Simulation summary

Task: estimate the DD-RSH-CAM result for Cl_{Te} in cubic CdMg3Te4 (P-43m) (ordered alloy) (remark: this method missed its lab check).
Answer: highest stable charge state 1 e and lowest stable defect charge state -1 e

Task: estimate the one-shot HSE06 on r2SCAN+rVV10 orbitals and geometries result for a (001) slab in vacuum with 3 cation layers cleaved from bulk α-PbO2-type SnO2 (space group Pbcn) (Miller indices referred to a 4.7 × 5.7 × 5.2 Å cell, clean surface) (remark: not checked against measurements).
Answer: specific surface energy (mean of both faces) 1.61 J/m2, energy relative to bulk rutile (P42/mnm) 968.9 meV per cation and total energy of the uncleaved crystal relative to that of bulk rutile (space group P42/mnm) 59.5 meV per cation

Q: What does RPBE//r2SCAN+rVV10 give for the ligand transfer F* + Hhfac → hfac* + HF, which hands hfac to a top Zr atom (originally bonded to 6 F) on non-crystalline ZrF4 (surface area of 1.39 nm² per cell) (remark: not checked against measurements; one site of one small amorphous model; other bonds change too)?
A: The ΔE (separated reactants → separated products) is 1.28 eV and the energy of the desorbed gaseous product relative to its adsorbed state is 0.15 eV.

Task: estimate the rev-vdW-DF2 result for atomic H adsorbed on Ru/Si-terminated CsCl-type RuSi(110) precovered with 14.4 Si per nm² (0.97 nm² cell) (remark: the surface itself rearranges).
Answer: smallest bond length between H of the adsorbate and Si of the surface 1.51 Å

Task: estimate the DFT (r2SCAN) result for a vacant In site close to the coherent, pseudomorphic In0.5Ga0.5As/InP(001) interface (2.2 Å into the In0.5Ga0.5As from interface 1, site bonded to 4 As) (remark: one site in one model; a metastable level in HSE06; a broken-symmetry spin state; the same calculation in HSE06 missed its lab check).
Answer: -1/-2 trap level above the In0.5Ga0.5As valence band edge 0.14 eV

Q: What does r2SCAN molecular dynamics give for the recoil ejection of H3O from the surface of amorphous HfO2 with 6.7 OH per nm², then modified (added HCl: 6.7 per nm²) (kick along the outward normal to the group H3O as a whole, which has no covalent bonds to the surface and whose O lies 0.41 Å below the highest atom, 1.19 nm² cell at 0 K, one trajectory after a recoil of 3.361 eV, the departing fragment being the kicked atoms with any ligands that hung on them, less any that have broken away) (remark: may be off, as the trajectory didn't conserve energy well; a learned potential made the glass)?
A: The force pulling the departing fragment back at t = 102.64 fs is 4.29 eV/Å and the force pulling the departing fragment back at t = 126.38 fs is -0.74 eV/Å.

Task: estimate the DD-PBE0 on HSE06 geometries result for Co on Ga's site in InGaZnO4 (P2/m) (Ga and Zn ordered in rows, charge -1, spin 3/2, about Cs symmetry, nucleus: O with 1 Ga at 1.85 Å, 2 Zn at 1.95 to 2.19 Å and 1 Co at 2.02 Å, 2.02 Å from the atom with the most spin, mean of 2 alike).
Answer: isotropic ¹⁷O hyperfine constant A_iso -13.0 MHz, ¹⁷O anisotropic hfi parameter (A∥ − a)/2 -2.15 MHz, ¹⁷O quadrupole coupling constant 3.74 MHz and net unpaired spin inside the atomic Voronoi polyhedron 0.045 electrons

Task: estimate the r2SCAN+rVV10 result for single F atom on free-standing 1L h-BN with a 5-7-7-5 Stone–Wales defect (at the permeation transition state, relaxed defect with two inequivalent sides, one labeled upper) (remark: bonds of the sheet break open; the atom heals the defect).
Answer: net magnetic moment 1 μ_B

Q: What does binary-encounter-Bethe (BEB) theory on G0W0 levels//ωB97X-D3(BJ) give for gaseous TaMeCl3 (name: trichloro(methyl)tantalum) (remark: not checked against measurements)?
A: The Maxwellian electron-impact ionization rate coefficient at Te = 2 eV is 6e-16 m³/s, the Maxwellian electron-impact ionization rate coefficient at Te = 3 eV is 4.3e-15 m³/s, the Maxwellian electron-impact ionization rate coefficient at Te = 5 eV is 2.7e-14 m³/s and the Maxwellian electron-impact ionization rate coefficient at Te = 10 eV is 1.4e-13 m³/s.

Task: estimate the DD-PBE0 on HSE06 geometries result for the (Sc_{Ti} + Na_{Sr}) complex in tetragonal strontium titanium trioxide (charge -1, spin 1/2, about C1 symmetry, nucleus: Sc with 6 O at 2.03 to 2.09 Å, part of the defect, 4.32 Å from the atom with the most spin) (remark: not checked against measurements; this charge is never the stable one; some of the distortion may be the host's own).
Answer: eQV_zz/h at the ⁴⁵Sc nucleus 5.54 MHz

Task: estimate the hybrid DFT (HSE06) result for Rh_{Hf} in HfZrO4 (hafnium zirconate) (Pc) (total magnetization (μB): 1 for q = -4, 0 for q = -5, metastable minimum for q = -5) (remark: it has rearranged away from the named sites; one charge is never the lowest (negative U)).
Answer: generalized coordinate change ΔQ, charge states -4/-5 3.61 amu^½ Å and ΔR_max between charge states -4 and -5 0.25 Å

Task: estimate the PBEsol on HSE06 geometries result for Pd_{Si} in 4H-carborundum (4H polytype, charge -1, spin 3/2, on the hexagonal site of Si, about C3v symmetry, nucleus: C with 4 Si at 1.88 to 1.89 Å, 4.77 Å from the atom with the most spin, mean of 3 alike).
Answer: ¹³C Fermi contact term a 5.36 MHz, dipolar ¹³C hyperfine coupling constant T (A∥ = a_iso + 2T) 1.03 MHz and net unpaired spin inside the atomic Voronoi polyhedron 0.029 electrons

Q: What does rev-vdW-DF2 give for the AlCl-covered Al/Cu-terminated θ-CuAl2(101) surface (in-plane cell area 1.41 nm²)?
A: The eΦ at an adsorbate coverage of 0.7 per nm² is 5.00 eV, the mean Bader partial charge summed over each adsorbate, at 0.7 adsorbates per square nanometer is 0.19 e, the eΦ at an adsorbate coverage of 4.3 per nm² is 5.45 eV, the mean Bader partial charge summed over each adsorbate, at 4.3 adsorbates per square nanometer is 0.19 e, the eΦ at an adsorbate coverage of 5.7 per nm² is 5.50 eV and the mean Bader partial charge summed over each adsorbate, at 5.7 adsorbates per square nanometer is 0.22 e.

Q: What does DFT (r2SCAN) give for a near-interface N vacancy with incorporated H in the Si2N2O/Si(001) stack (in the silicon, 0.2 Å away from interface 1) (remark: one site in one model; the defect moves or rebonds away from this site; this method missed its lab check)?
A: The relaxed Si-H bond length, charge 0 is 1.480 Å, the harmonic wavenumber of the Si-H stretching vibration for charge state 0 is 2248 cm⁻¹, the anharmonic Si-H stretch LVM frequency, charge state 0 is 2194 cm⁻¹, the harmonic vibrational frequency of the Si-D stretch, charge 0 is 1617 cm⁻¹ and the anharmonic Si-D stretching frequency, charge state 0 is 1589 cm⁻¹.

Q: What does PBEsol on r2SCAN geometries give for vacancy-mediated migration of Re in tetragonal IrO2 (iridium(IV) oxide) (P42/mnm) (substituting for Ir, as a complex with a vacant Ir site) (remark: not checked against measurements; a lower path may be missing; activation energies built on it missed their lab check)?
A: The barrier to long-range 3D migration is 5.52 eV and the energy of the highest solute–vacancy exchange transition state above the lowest-energy solute–vacancy pair is 5.27 eV.

Task: estimate the DD-RSH-CAM result for Ru_{Zn} in zincblende zinc monosulfide (F-43m).
Answer: highest stable charge state 2 e and lowest stable defect charge state -1 e